First-principles data

rhombohedral RbLi6OsO6 (R-3m, No. 166) by HSE06 => calculated energy gap 3.23 eV
orthorhombic MgIr6Ga5 (Cmmm, No. 65) by r²SCAN => closest Ir–Ga contact distance 2.58 angstrom, closest Mg–Ir contact distance 2.65 angstrom
hexagonal EuPd2Al3 (P6/mmm, No. 191) by r²SCAN => lightness in the CIE L*a*b* color space 80, a* coordinate in CIELAB color space 1, CIELAB b* (+ yellow, − blue) 9, metric chroma C*_ab 9
triclinic Nb4CoRh5 (P-1, No. 2) by r²SCAN => electronic DOS at the Fermi energy 0.72 per eV per atom
Cr2(SO4)3 (R-3) by r2SCAN+U => mean atoms-in-molecules (AIM) basin volume for Cr 7.7 Å³, mean atoms-in-molecules (AIM) basin volume for S 3.4 Å³, mean atoms-in-molecules (AIM) basin volume for O 14.8 Å³
monoclinic Ba2AgGe (P21/m, No. 11) by r²SCAN => formation energy per atom -0.45 eV/atom
rhombohedral Zr2Zn2C (R-3m, No. 166) by r²SCAN => unscreened plasma energy of the conduction electrons 3.58 eV, smallest principal Drude plasma energy ħω_p 3.13 eV, ħω of the lowest plasmon 15.76 eV, Q_LSP (−ε′/ε″) at 633 nm 0.19, absorptance averaged over the solar spectrum in the opaque limit 40 %, daylight transmission at 10 nm thickness 18 %
tetragonal TiNi4Si2 (P42/mnm, No. 136) by r²SCAN => titanium 3d occupation number per atom 2.9, centre of gravity of the occupied Ti 3d states with respect to the Fermi energy -1.91 eV, nickel 3d occupation number per atom 8.9, centre of gravity of the occupied Ni 3d states with respect to the Fermi energy -2.35 eV, silicon 3p occupation number per atom 3.2, centre of gravity of the occupied Si 3p states with respect to the Fermi energy -4.29 eV
orthorhombic BaSr2MnS4 (Cmcm, No. 63) by r2SCAN+rVV10 => valence-band separation E_v1 − E_v2 within the VBM spin channel 0.11 eV
monoclinic K5SbO5 (C2, No. 5) by r²SCAN => mean atoms-in-molecules (AIM) basin volume for K 20.5 Å³, mean atoms-in-molecules (AIM) basin volume for Sb 11.8 Å³, mean atoms-in-molecules (AIM) basin volume for O 17.9 Å³
tetragonal CrFe2PtN (P4/mmm, No. 123) by r²SCAN => density of states at the Fermi level with spin-orbit coupling 0.49 per eV per atom, E_coh (SOC) 4.83 eV/atom
orthorhombic CeIrAl (Pnma, No. 62) by r²SCAN => cerium 5d occupation number per atom 2.5, centre of gravity of the occupied Ce 5d states with respect to the Fermi energy -2.79 eV, cerium 4f occupation number per atom 1.1, centre of gravity of the occupied Ce 4f states with respect to the Fermi energy -0.90 eV, iridium 5d occupation number per atom 8.0, centre of gravity of the occupied Ir 5d states with respect to the Fermi energy -2.94 eV
SrAg2MnBr8 (P2/m) by r2SCAN+U+rVV10 => EFG V_zz (Mn) 1.00 ×10²¹ V/m², manganese electric field gradient (EFG) asymmetry parameter 1, absolute value of the nuclear quadrupole coupling constant of manganese 7.98 MHz, highest pure quadrupole resonance frequency of manganese 2.11 MHz
tetragonal La3RuPd2 (P4/mmm, No. 123) by r²SCAN => lightness in the CIE L*a*b* color space 79, a* coordinate in CIELAB color space 0.00, CIELAB b* (+ yellow, − blue) 4, metric chroma C*_ab 4
rhombohedral LiTl4Pa3Se8 (R-3m, No. 166) by r2SCAN+rVV10 => average Bader charge of Li 0.91 e, average Bader charge of Tl 0.55 e, average Bader charge of Pa 2.00 e, average Bader charge of Se -1.14 e
monoclinic Cu2Al2SeS3 (C2, No. 5) by r2SCAN with spin–orbit coupling => spin splitting of the valence band 0.00 meV, CB spin splitting 0.00 meV
rhombohedral BaPdCuSi (R3m, No. 160) by r²SCAN => Im ε_inter at ħω = 3 eV 4.3, Im ε_inter at ħω = 5 eV 5.0
tetragonal Ba2In3Ga4Sn (P-4m2, No. 115) by r²SCAN => lightness in the CIE L*a*b* color space 82, a* coordinate in CIELAB color space 0.00, CIELAB b* (+ yellow, − blue) -3, metric chroma C*_ab 3
tetragonal Nb2TeSe8 (I422, No. 97) by r2SCAN+rVV10 => centre of gravity of the occupied Se 4p states with respect to the Fermi energy -3.43 eV
monoclinic Ce4TiO4S4 (C2/m, No. 12) by r²SCAN => atomic volume 19.8 Å³ per atom
BaCa2Ag4 (Immm) by r²SCAN => closest Ag–Ag contact distance 2.82 angstrom, closest Ca–Ag contact distance 3.14 angstrom, closest Ba–Ag contact distance 3.46 angstrom
monoclinic NiFe2(PO4)2 (P21, No. 4) by HSE06 => largest sphere-integrated Fe moment magnitude 3.50 μ_B, largest sphere-integrated Ni moment magnitude 1.74 μ_B
orthorhombic BaAl4O7 (Pnma, No. 62) by r2SCAN shifted to the HSE06 gap => n (E ∥ a, λ = 589 nm) 1.66, n_b(589 nm) 1.65, refractive index at 589 nm for light polarized along c 1.65
hexagonal Zr6CoSe2 (P-62m, No. 189) by r²SCAN => closest Zr–Co contact distance 2.56 angstrom, closest Zr–Se contact distance 2.88 angstrom
Y3Zr2TaN6 (C2/m) by r²SCAN => electronic DOS at the Fermi energy 0.27 per eV per atom
orthorhombic Ca2LaFe3O8 (Pmc21, No. 26) by r2SCAN+U => shear modulus G 67.3 GPa, elastic modulus (E) 175 GPa, Poisson's ratio ν 0.30, mass density 4.94 g/cc, bulk modulus of elasticity 149 GPa, universal anisotropy index A^U 0.06
CaMg4Au (Pmma) by r²SCAN => lightness in the CIE L*a*b* color space 90, a* coordinate in CIELAB color space 0.00, CIELAB b* (+ yellow, − blue) -2, metric chroma C*_ab 2
tetragonal Sc4Mg5 (I4/mmm, No. 139) by r²SCAN => stiffness coefficient c11 107 GPa, stiffness coefficient c12 -2.3 GPa, stiffness coefficient c13 37.0 GPa, stiffness coefficient c33 73.4 GPa, stiffness coefficient c44 49.5 GPa, stiffness coefficient c66 4.9 GPa
Sr2ScIr4Ge3 (P-4m2) by r²SCAN => shear modulus G 54.5 GPa, elastic modulus (E) 143 GPa, Poisson's ratio ν 0.31, mass density 10.4 g/cc, bulk modulus of elasticity 127 GPa, universal anisotropy index A^U 0.16
tetragonal Mg3FePd12 (P4/mmm, No. 123) by r²SCAN => μ_0M 0.24 T, spin polarisation at the Fermi level -28 %
Y2Ru (P-62m) by r²SCAN => volume-normalised absorption cross-section of a small spherical particle in water over 400–700 nm 11 μm²/μm³, volume-normalised absorption cross-section of a small spherical particle in water over 700–1350 nm 4.6 μm²/μm³
orthorhombic Hf2TaVGe2 (Immm, No. 71) by r²SCAN => mean atoms-in-molecules (AIM) basin volume for Hf 15.3 Å³, mean atoms-in-molecules (AIM) basin volume for Ta 17.4 Å³, mean atoms-in-molecules (AIM) basin volume for V 11.9 Å³, mean atoms-in-molecules (AIM) basin volume for Ge 21.8 Å³